The vacancy-chlorine pair (V(O)–Cl(O)) in α-Al2O3 (defect charge 0, electron spin 1/2, point symmetry ~C1) was studied in HSE, where its net spin on all the Al atoms equals 0.70 electrons, its net spin on all the Cl atoms equals 0.02 electrons and its net spin on all the O atoms equals 0.28 electrons.
Within HSE, arsenic incorporated on the aluminum sublattice (As(Al)) in AlN (+1 charge state, S = 1/2, symmetry close to Cs) (remark: this charge is never the stable one) is found to have a net spin on all the Al atoms of 0.08 electrons, a net spin on all the As atoms of 0.20 electrons and a net spin on all the N atoms of 0.72 electrons.